Crystal & Symmetry & Method & Result \\
\hline
In2TeSe & P4mm & DFT-PBEsol & stiffness matrix element C13 31.43 GPa; stiffness matrix element C33 40.27 GPa; stiffness matrix element C44 9.82 GPa; unscreened plasma energy averaged over polarisation directions 5.997 eV; free-carrier plasma energy in the ab plane 6.391 eV; ħω_p,c 5.121 eV \\
tetragonal In2 Nb1 & P4/mmm, no. 123 & HSEsol & stiffness matrix element C13 54.59 GPa; stiffness matrix element C33 262.4 GPa; stiffness matrix element C44 38.96 GPa; Poisson's ratio from the Hill-averaged bulk and shear moduli 0.361; longitudinal sound velocity v$_l$ (polycrystalline) 4.285 km s⁻¹; polycrystalline transverse sound velocity 1.998 km s⁻¹ \\
tetragonal Ba2 Br1 Lu1 O3 & P4/nmm, no. 129 & DFT-PBEsol & stiffness matrix element C13 34.18 GPa; stiffness matrix element C33 76.98 GPa; stiffness matrix element C44 28.16 GPa; Poisson's ratio from the Hill-averaged bulk and shear moduli 0.263; longitudinal sound velocity v$_l$ (polycrystalline) 4.006 km s⁻¹; polycrystalline transverse sound velocity 2.272 km s⁻¹ \\
NaLiSn2I6 & R3 & DFT-HSE06 & stiffness matrix element C13 4.88 GPa; stiffness matrix element C33 13.12 GPa; stiffness matrix element C44 5.17 GPa; Poisson's ratio from the Hill-averaged bulk and shear moduli 0.273; longitudinal sound velocity v$_l$ (polycrystalline) 1.796 km s⁻¹; polycrystalline transverse sound velocity 1.004 km s⁻¹ \\